DFT results

According to rev-vdW-DF2 + harmonic transition-state theory, outward diffusion of H at the Mo(111) surface (the most weakly bound atom of an adsorbed layer of 15.5 H atoms/nm² (8 per cell), with the others left on the surface, from its most stable site 2.15 to 4.3 Å deep to that up to 2.15 Å deep, no tunneling) (remark: not checked against measurements; the saddle leads to a state with another adatom moved) has a log10 of the rate coefficient in 1/s at 200 °C of 10.9, a log10 of the rate coefficient in 1/s at 300 °C of 11.4 and a log10 of the rate coefficient in 1/s at 400 °C of 11.7.